Computed values

the transition state of the gas-phase ligand exchange Ru(C2H5)Cp(CO)2 + SiH3N(CH3)2 → Ru(N(CH3)2)Cp(CO)2 + SiH3CH2CH3 (on the singlet surface) was studied in ωB97X-D3(BJ), where its r(Si–C) for the bond being formed equals 2.16 angstrom and its Mayer bond order (MBO) of the Si–C bond being formed equals 0.62. N_O in amorphous In-Ga-Zn-O (In:Ga:Zn = 1:3:2) (O site, d(Ga–O) = 1.85, 1.87, 1.89 Å in the defect-free cell, EF = E_CBM, chemical potentials from ½N2 and ½O2) was studied in DD-PBE0 (remark: a learned potential made the glass; not checked against measurements, and a related check on crystals missed; one site in one model), where its formation energy in charge state +1 equals 6.32 eV and its formation energy in charge state -1 equals 2.58 eV. Within LAK + defect scattering theory, a substitutional Pt impurity (PtCu) in cubic Cu [Fm-3m] (remark: spin-orbit coupling would change it) is found to have a residual resistivity increase per at.% of defects, dilute limit of 1.59 μΩ cm per at.%. A Sn substitutional on Ga adjacent to a F interstitial (Sn(Ga)–F(i)) in monoclinic InGaZnO4 [P2/m] (Ga and Zn ordered in rows, charge +1, spin 1/2, about Cs symmetry, nucleus: O with 1 Ga at 1.90 Å and 2 Zn at 1.99 Å, 2.22 Å from the atom with the most spin) was studied in DD-PBE0 on HSE06 geometries, where its isotropic ¹⁷O hyperfine constant A_iso equals -65.0 MHz, its ¹⁷O anisotropic HFCC A_aniso (A∥ = A_iso + 2A_aniso) equals -72.0 MHz, its electric quadrupole interaction constant eQV_zz/h of O-17 equals -5.74 MHz and its Voronoi spin population of the atom equals 0.434 electrons. Within r²SCAN, an O atom (bonded to 1 Ga and 2 Zn; 2.94 Å from the defect) at an O vacancy (charge +2; the missing O was bonded to 2 Ga and 2 Zn; nearest metals Zn at 2.4 Å, Ga at 2.4 Å, Zn at 2.5 Å, Ga at 3.0 Å and Zn at 3.1 Å) in amorphous In-Ga-Zn oxide (In:Ga:Zn = 1:3:6) (remark: such values missed their lab check; a learned potential made the glass) is found to have a C_Q(¹⁷O) of 5.74 MHz and an asymmetry parameter η of the electric field gradient tensor of 0.33. Within PBEsol ΔSCF on r2SCAN+rVV10 geometries, a surface Zn atom (bonded to 4 O, and to O of the adsorbate; 1.1 Å below the adsorbate-free surface's top heavy atom) beside the adsorbed product of the step OH* + CF3COOH → O2CCF3* + H2O on hydroxylated (0001) surface of wurtzite ZnO with 5.6 bridging OH groups per nm² (adsorbate coverage of 0.92 per nm²) (remark: its lab check passed, but had no case like this; the slab has an unscreened polarization field; the slab's own field lowers the top's lines by roughly 0.2 eV against the substrate's; its calibration, in a metal, may not carry over; the product may have lower forms) is found to have a Zn 2p3/2 binding energy (referenced to the vacuum level of the adsorbate-free surface, calibrated to one measured line) of 1024.46 eV. Within rev-vdW-DF2//r2SCAN+rVV10, the etch step (*O)3SiF + HF(g) + H2O(g) → (*O)2SiF2 + *OH + H2O(g) (HF breaking the Si-O back bond, with H2O as the proton's relay) on amorphous SiO2 surface bearing 1.4 free OH groups per square nanometer (reacting Si: initial d(Si-F) = 1.58 Å, d(Si-O) = 1.62, 1.64, 1.66 Å, 1.66 Å bond broken, 1.45 nm² supercell) (remark: r2SCAN+rVV10 missed its lab check on barriers; a lower adsorbed state, with the proton already passed, may exist; one patch of a glass that a learned potential made; one site of one small amorphous model; the surface is metastable, as it has a lower form) is found to have a forward barrier from the adsorbed state of 0.39 eV. Within RPBE, a perfect crystal of C11b WSi2 (pulled normal to (101) at 0 K with the lateral lattice held and no shear, in its smallest cell, which allows no slip) (remark: not checked against measurements) is found to have an ideal strength in tension, taken as the highest normal stress of 39.6 GPa. Within HSE, interstitial-type H defect near the boundary of non-crystalline HfO2 on non-crystalline InGa3Zn2O8 (depth of 3.3 Å in amorphous InGa3Zn2O8 from interface 2, 1 O neighbor(s) in charge state +1, 1 O neighbor(s) in charge state -1) (remark: one site in one model; one charge is only metastable; the glass itself may hold the carrier; includes a wider rearrangement of the stack; the H stays a proton, with its electrons on the stack's own atoms; not converged with the cell's size; a charge may be bound only by the small cell; this method missed its lab check) is found to have a Fermi level above the amorphous InGa3Zn2O8 VBM at which charge states 0 and -1 have equal formation energy of 3.05 eV, a separation between the amorphous InGa3Zn2O8 conduction-band edge and the 0/-1 trap level, EC − Et of -0.19 eV, a Fermi level above the amorphous HfO2 VBM at which charge states 0 and -1 have equal formation energy of 2.89 eV and a separation between the amorphous HfO2 conduction-band edge and the 0/-1 trap level, EC − Et of 2.67 eV. Within GGA-PBEsol, the band of the Ge-O stretch of O bonded to Ge and Si (mixed with the Si-O stretch of O bonded to Ge and Si; one mode per cell) at the reacting site after the step O-H* + SiMe3(NMe2) → O-SiMe3* + HNMe2 on fully passivated Ge(100)-2×1 with one OH on each dimer atom along one side of the row and one H on each along the other (cell area 1.3 nm²) (remark: not checked against measurements; the product may have lower forms; rough, from few k-points) is found to have an infrared band strength per cell, summed over the two in-plane axes of 83 km/mol. Within r2SCAN on HSE06 geometries, a Ta interstitial (Ta(i)) in monoclinic HfO2 [P21/c] (charge 0, spin 1/2, about C1 symmetry, nucleus: Ta with 6 O at 2.07 to 2.35 Å and 3 Hf at 2.60 to 2.83 Å, part of the defect and with the most spin) (remark: transition-metal guests' couplings missed their lab check; the orbital term is left out, and may be large; the isotropic part lacks core polarization; in a test radical the isotropic part was over 25% off the all-electron value) is found to have a tantalum-181 axial hyperfine constant (A∥ − a)/2 of 102 MHz. A surface Ir atom (bonded to H and 9 Ir; 1.2 Å below the adsorbate-free surface's top heavy atom) beside intact adsorbed SiMe3(NHSiMe3) on (2×2) phase of fcc-site O on Ir(111) at 1/4 ML coverage (adsorbate coverage of 0.98 per nm²) was studied in r2SCAN on r2SCAN+rVV10 geometries, where its ground-state Bader charge of Ir equals 0.00 e and its net Bader charge of the core-ionized iridium atom, core-hole charge included equals -0.16 e. the gas-phase reaction AlH2Br → AlHBr + H was studied in a collision-limit estimate on PBE0-D3(BJ) with Lindemann falloff (remark: not checked against measurements), where its log10(k_max / s⁻¹) at 300 °C in 100 Pa N2, with k_max an upper bound on the rate constant equals -17.6. Within transition-state theory on r2SCAN+rVV10, MoF6 adsorbed on a full inhibitor layer of acetic acid (bound by AcOH + OH* → C2H3O2* + H2O; 5.4 per nm²), less one molecule per cell, on amorphous Al2O3 with 7.2 OH per 100 Å² of surface (1.11 nm² supercell) (remark: not checked against measurements; one patch of a glass that a learned potential made; the reference layer relaxed to a lower form; the slab has a lower form; with estimated vibrations) is found to have an Ea(molecular desorption, 400 °C) in the Arrhenius rate law of 0.42 eV, a log10(ν_des / s⁻¹) for desorption of the intact molecule at 400 °C of 15.3, a log10 k_des (k_des in s⁻¹) for desorption of the intact molecule at 250 °C of 11.2, a log10 k_des (k_des in s⁻¹) for desorption of the intact molecule at 400 °C of 12.2 and a log10 k_des (k_des in s⁻¹) for desorption of the intact molecule at 550 °C of 12.7. The reaction Ru(EtCp)2 → C14H17Ru* + H* (by C-H scission; Ru(EtCp)2 = bis(ethylcyclopentadienyl)ruthenium) at a full inhibitor layer of hexafluoroacetylacetone (enol) (bound by Hhfac → C5HO2F6* + ½ H2; 2.5 per nm²), less one molecule per cell, on bare Ru(0001) (1.57 nm² cell) was studied in optB88-vdW//r2SCAN+rVV10 (remark: not checked against measurements), where its transition-state energy relative to the separated reactants equals -1.05 eV, its activation energy Ea referenced to the adsorbed state equals 0.26 eV, its ETS(inhibited) − ETS(uninhibited), each at its best site equals 0.62 eV and its energy of the adsorbed products relative to the separated reactants equals -1.42 eV. The reaction Si-H* + BCl3 → Si-BCl2* + HCl (ligand exchange on a hydrogen-ended surface) on Si(111) with a monolayer of hydrogen (one H bound to each top Si) (1.15 nm² supercell) was studied in r2SCAN+rVV10 (remark: not checked against measurements), where its forward barrier from the adsorbed state equals 1.57 eV, its transition-state energy relative to the separated reactants equals 1.33 eV, its reverse barrier from the adsorbed products equals 0.85 eV and its maximum rise in energy from any state to a later one on the full reaction and desorption profile equals 1.57 eV.